Crystal	Case	Functional	Remark	E_seg,min (from a substitutional site in bulk NiAl, negative if bound) [eV]
W substituting for Al at the Σ7 (321)[-111] symmetric tilt grain boundary in CsCl-type NiAl	one solute atom per 0.92 nm²	PBEsol	not checked against measurements	-0.39